DFT results

crystal, case, functional, remark, result
amorphous In-Ga-Zn oxide (In:Ga:Zn = 1:3:2), "O atom (neighbours Ga at 1.82 Å (which has 4 O), Zn at 1.94 Å (4 O), Ga at 1.97 Å (4 O); 2.6 Å from the defect) at interstitial H (charge -1; as H on metal; nearest metals Ga at 1.6 Å, Zn at 1.8 Å, Ga at 3.0 Å, Ga at 3.3 Å and Zn at 3.4 Å)", r2SCAN, "not checked against measurements; a learned potential made the glass; usually not the lowest form at this charge; without the cell's charged background, about 0.2 eV higher per unit of positive charge; with the core hole its sign may differ", "initial-state O 1s core-level binding energy shift relative to the O average in the defect-free film -0.29 eV; O 1s BE shift (initial state only, same atom, defective minus pristine) -0.55 eV"
amorphous InGaZnO4 of low density (5.53 g/cm³), "O atom (bonded to 1 In and 2 Ga; 3.13 Å from the defect) at an O vacancy (charge 0; the missing O was bonded to 3 In; nearest metals In at 1.8 Å, In at 2.3 Å, In at 2.3 Å, Ga at 3.6 Å and Zn at 3.6 Å)", r2SCAN, not checked against measurements; a learned potential made the glass; with the core hole its sign may differ, "initial-state O 1s core-level binding energy shift relative to the O average in the defect-free film 0.27 eV; O 1s BE shift (initial state only, same atom, defective minus pristine) 0.10 eV"
amorphous phase of In-Ga-Zn-O with 10:1:1 cation stoichiometry, "O atom (bonded to 3 In; 3.44 Å from the defect) at interstitial H (charge +1; as a hydroxyl; nearest metals Ga at 2.4 Å, In at 2.6 Å, In at 2.9 Å, In at 3.1 Å and In at 3.3 Å)", r2SCAN, "not checked against measurements; a learned potential made the glass; includes a lasting rearrangement of the glass; without the cell's charged background, about 0.2 eV higher per unit of positive charge; with the core hole its sign may differ", "initial-state O 1s core-level binding energy shift relative to the O average in the defect-free film -0.10 eV; O 1s BE shift (initial state only, same atom, defective minus pristine) -0.02 eV"
amorphous phase of In-Ga-Zn-O with 2:1:1 cation stoichiometry, "O atom (bonded to 3 In; 3.07 Å from the defect) at an O vacancy holding two H (charge 0; as two H on metals; the missing O was bonded to 4 In; nearest metals In at 1.9 Å, In at 2.4 Å, In at 2.6 Å, In at 3.5 Å and In at 3.6 Å)", r2SCAN, not checked against measurements; a learned potential made the glass; includes a lasting rearrangement of the glass; with the core hole its sign may differ, "initial-state O 1s core-level binding energy shift relative to the O average in the defect-free film -0.38 eV; O 1s BE shift (initial state only, same atom, defective minus pristine) -0.01 eV"
amorphous indium-zinc oxide (1:3 In:Zn), "O atom (bonded to 1 In and 2 Zn; 3.86 Å from the defect) at interstitial H (charge -1; as a hydroxyl; nearest metals Zn at 2.2 Å, Zn at 2.4 Å, Zn at 2.4 Å, In at 2.6 Å and Zn at 2.7 Å)", r2SCAN, "not checked against measurements; a learned potential made the glass; it may ionize in a larger cell; metals trap two of the electrons, and in HSE06 such forms are almost never as stable as charge +1; includes a lasting rearrangement of the glass; without the cell's charged background, about 0.2 eV higher per unit of positive charge; with the core hole its sign may differ", "initial-state O 1s core-level binding energy shift relative to the O average in the defect-free film -0.35 eV; O 1s BE shift (initial state only, same atom, defective minus pristine) -0.25 eV"
amorphous In-Ga-Zn oxide (In:Ga:Zn = 1:1:2), "O atom (bonded to 2 In and 1 Ga; 3.56 Å from the defect) at an O vacancy (charge +2; the missing O was bonded to 2 In and 2 Zn; nearest metals Zn at 2.0 Å, In at 2.4 Å, In at 2.4 Å, Zn at 3.0 Å and Ga at 3.4 Å)", r2SCAN, "not checked against measurements; a learned potential made the glass; includes a lasting rearrangement of the glass; without the cell's charged background, about 0.2 eV higher per unit of positive charge; with the core hole its sign may differ", "initial-state O 1s core-level binding energy shift relative to the O average in the defect-free film 0.29 eV; O 1s BE shift (initial state only, same atom, defective minus pristine) 0.11 eV"
amorphous phase of In-Ga-Zn-O with 1:2:1 cation stoichiometry, "O atom (neighbours Ga at 1.82 Å (which has 4 O), Zn at 1.97 Å (4 O), In at 2.15 Å (6 O); 2.62 Å from the defect) at an O vacancy holding one H (charge -1; as H on metal; the missing O was bonded to 1 In, 1 Ga and 1 Zn; nearest metals In at 2.0 Å, Zn at 2.1 Å, Ga at 2.6 Å, Ga at 3.2 Å and Zn at 3.5 Å)", r2SCAN, "not checked against measurements; a learned potential made the glass; metals trap two of the electrons, and in HSE06 such forms are almost never as stable as charge +1; includes a lasting rearrangement of the glass; without the cell's charged background, about 0.2 eV higher per unit of positive charge; with the core hole its sign may differ", "initial-state O 1s core-level binding energy shift relative to the O average in the defect-free film -0.13 eV; O 1s BE shift (initial state only, same atom, defective minus pristine) -0.43 eV"
amorphous In-Ga oxide (In:Ga = 3:1), "O atom (bonded to 1 In and 2 Ga; 2.84 Å from the defect) at an O vacancy holding one H (charge +1; as H on metal; the missing O was bonded to 3 In and 1 Ga; nearest metals Ga at 1.7 Å, In at 2.2 Å, In at 2.5 Å, Ga at 3.3 Å and In at 3.4 Å)", r2SCAN, "not checked against measurements; a learned potential made the glass; without the cell's charged background, about 0.2 eV higher per unit of positive charge; with the core hole its sign may differ", "initial-state O 1s core-level binding energy shift relative to the O average in the defect-free film 0.41 eV; O 1s BE shift (initial state only, same atom, defective minus pristine) 0.08 eV"
amorphous indium-zinc oxide (2:1 In:Zn), "O atom (neighbours In at 2.14 Å (which has 5 O), In at 2.19 Å (5 O), In at 2.24 Å (6 O), In at 2.28 Å (6 O)), defect-free, melt-quenched sample 1", r2SCAN, not checked against measurements; a learned potential made the glass, initial-state O 1s core-level binding energy shift relative to the O average in the defect-free film 0.10 eV
In₂O₃ with an amorphous structure, "O atom (bonded to 3 In; 2.65 Å from the defect) at an O vacancy holding one H (charge -1; as H on metal; the missing O was bonded to 3 In; nearest metals In at 1.8 Å, In at 1.9 Å, In at 2.2 Å, In at 3.5 Å and In at 3.5 Å)", r2SCAN, "not checked against measurements; a learned potential made the glass; it may ionize in a larger cell; metals trap two of the electrons, and in HSE06 such forms are almost never as stable as charge +1; without the cell's charged background, about 0.2 eV higher per unit of positive charge; with the core hole its sign may differ", "initial-state O 1s core-level binding energy shift relative to the O average in the defect-free film -0.07 eV; O 1s BE shift (initial state only, same atom, defective minus pristine) 0.07 eV"
amorphous gallium-zinc oxide (2:1 Ga:Zn), "O atom (bonded to 2 Ga and 1 Zn; 2.68 Å from the defect) at an O vacancy (charge +2; the missing O was bonded to 3 Ga; nearest metals Ga at 2.4 Å, Ga at 2.5 Å, Ga at 2.6 Å, Ga at 2.8 Å and Zn at 3.0 Å)", r2SCAN, "not checked against measurements; a learned potential made the glass; includes a lasting rearrangement of the glass; without the cell's charged background, about 0.2 eV higher per unit of positive charge; with the core hole its sign may differ", "initial-state O 1s core-level binding energy shift relative to the O average in the defect-free film -0.41 eV; O 1s BE shift (initial state only, same atom, defective minus pristine) 0.14 eV"
amorphous In-Ga-Zn oxide (In:Ga:Zn = 4:1:1), "O atom (bonded to 4 In; 3.62 Å from the defect) at an O vacancy (charge 0; the missing O was bonded to 4 In; nearest metals In at 1.6 Å, In at 2.0 Å, In at 2.2 Å, In at 2.6 Å and Ga at 3.7 Å)", r2SCAN, not checked against measurements; a learned potential made the glass; it may ionize in a larger cell; with the core hole its sign may differ, "initial-state O 1s core-level binding energy shift relative to the O average in the defect-free film 0.23 eV; O 1s BE shift (initial state only, same atom, defective minus pristine) -0.02 eV"
amorphous gallium-zinc oxide (1:5 Ga:Zn), "O atom (bonded to 4 Zn; 2.86 Å from the defect) at an O vacancy holding one H (charge +1; as H on metal; the missing O was bonded to 4 Zn; nearest metals Zn at 1.7 Å, Zn at 2.1 Å, Zn at 2.7 Å, Zn at 2.7 Å and Ga at 3.2 Å)", r2SCAN, "not checked against measurements; a learned potential made the glass; without the cell's charged background, about 0.2 eV higher per unit of positive charge; with the core hole its sign may differ", "initial-state O 1s core-level binding energy shift relative to the O average in the defect-free film 0.86 eV; O 1s BE shift (initial state only, same atom, defective minus pristine) 0.24 eV"
amorphous phase of In-Ga-Zn-O with 5:1:6 cation stoichiometry, "O atom (bonded to 2 In and 1 Ga; 3.87 Å from the defect) at interstitial H (charge +1; as a hydroxyl; nearest metals Zn at 2.4 Å, Zn at 2.5 Å, In at 2.5 Å, Zn at 2.5 Å and Ga at 2.6 Å)", r2SCAN, "not checked against measurements; a learned potential made the glass; without the cell's charged background, about 0.2 eV higher per unit of positive charge; with the core hole its sign may differ", "initial-state O 1s core-level binding energy shift relative to the O average in the defect-free film 0.11 eV; O 1s BE shift (initial state only, same atom, defective minus pristine) 0.07 eV"
amorphous phase of In-Ga-Zn-O with 3:1:1 cation stoichiometry, "O atom (bonded to 4 In; 3.76 Å from the defect) at an O vacancy holding one H (charge -1; as H on metal; the missing O was bonded to 3 In; nearest metals In at 1.8 Å, In at 2.0 Å, In at 2.5 Å, Zn at 2.6 Å and In at 3.6 Å)", r2SCAN, "not checked against measurements; a learned potential made the glass; metals trap two of the electrons, and in HSE06 such forms are almost never as stable as charge +1; without the cell's charged background, about 0.2 eV higher per unit of positive charge; with the core hole its sign may differ", "initial-state O 1s core-level binding energy shift relative to the O average in the defect-free film 0.30 eV; O 1s BE shift (initial state only, same atom, defective minus pristine) -0.20 eV"
Ga₂O₃ with an amorphous structure, "O atom (bonded to 3 Ga; 3.06 Å from the defect) at an O vacancy holding two H (charge +2; as one H on metal and a hydroxyl; the missing O was bonded to 4 Ga; nearest metals Ga at 1.8 Å, Ga at 2.1 Å, Ga at 2.2 Å, Ga at 2.4 Å and Ga at 3.3 Å)", r2SCAN, "not checked against measurements; a learned potential made the glass; without the cell's charged background, about 0.2 eV higher per unit of positive charge; with the core hole its sign may differ", "initial-state O 1s core-level binding energy shift relative to the O average in the defect-free film 0.49 eV; O 1s BE shift (initial state only, same atom, defective minus pristine) 0.51 eV"